Simulation summary

Task: estimate the r2SCAN result for the (110) face of ScVSi4 [F222, no. 22] (6.2 Å film) (remark: doubtful: it includes the strain energy of another functional's geometry).
Answer: surface formation energy 1.84 J/m²

Q: What does PBE give for the (010) face of Ge2STe [Cm, no. 8] (4.0 Å film)?
A: The surface formation energy is 0.16 J/m².

Task: estimate the PET-OMat-S (machine-learned potential) result for the (100) face of TiMoAl4 [P2/m, no. 10] (18.3 Å film).
Answer: surface formation energy 1.49 J/m²

Task: estimate the PBEsol+D3 result for the (110) face of SnP [I4mm, no. 107] (8.1 Å film) (remark: doubtful: it includes the strain energy of another functional's geometry).
Answer: surface formation energy 0.86 J/m²

Q: What does LDA give for the (010) surface of SiO2 [Cc] (4.4 Å film) (remark: doubtful: it includes the strain energy of another functional's geometry)?
A: The surface formation energy is 0.65 J/m².
Measurements on SiO2 (phase not stated) find a mean surface energy of 0.3 J/m².

Task: estimate the PET-MAD-S 1.6 (machine-learned potential) result for the (010) face of W3Mo [Cmmm, no. 65] (4.4 Å film).
Answer: surface formation energy 3.31 J/m²

Task: estimate the PBE result for the (001) face of osbornite (TiN) (10.5 Å film) (remark: doubtful: it includes the strain energy of another functional's geometry).
Answer: surface formation energy 1.14 J/m²

Q: What does PBE give for the (110) surface of K2MgMnF6 [C2/m] (9.3 Å film) (remark: doubtful: the cells may differ in a second way, such as a distortion that only some of them made, so their differences needn't come from the stated change)?
A: The surface formation energy is 0.29 J/m².

Q: What does LDA give for the (11-20) face of Cd4HgS5 [R3m, no. 160] (8.4 Å film) (remark: doubtful: it includes the strain energy of another functional's geometry)?
A: The surface formation energy is 0.47 J/m².

Q: What does rev-vdW-DF2 give for the (100) face of HfZrO4 [Cmmm, no. 65] (13.8 Å film)?
A: The surface formation energy is 1.23 J/m².

Q: What does PBEsol give for the (100) face of Sr2ScVO6 [I4/m, no. 87] (11.1 Å film)?
A: The surface formation energy is 0.95 J/m².

Q: What does r2SCAN give for the (010) face of H-LaBO3 [P2_1/m, no. 11] (10.3 Å film) (remark: doubtful: it includes the strain energy of another functional's geometry)?
A: The surface formation energy is 1.16 J/m².

Task: estimate the PBE result for the (010) surface of Zn2SO [Cm] (5.2 Å film) (remark: doubtful: it includes the strain energy of another functional's geometry).
Answer: surface formation energy 0.50 J/m²

Task: estimate the PBE result for the (111) face of LaIn3 [Pm-3m, no. 221] (5.5 Å film).
Answer: surface formation energy 0.69 J/m²

Task: estimate the WC result for the (110) face of Sc4InN5 [I4/mmm, no. 139] (4.5 Å film) (remark: doubtful: it includes the strain energy of another functional's geometry).
Answer: surface formation energy 1.29 J/m²

Q: What does PET-OMAD-S (machine-learned potential) give for the (010) face of Y3AlO6 [Cm, no. 8] (6.9 Å film)?
A: The surface formation energy is 0.83 J/m².